Calculated properties

monoclinic K$_3$Sc$_3$SeS$_2$Te$_3$ (No. 8) was studied in r2SCAN, where its enthalpy of formation equals -1.71 eV/atom.
Within vdW-DF3-opt1, NbRh2Al (Fm-3m) is found to have an enthalpy of formation of -0.63 eV/atom.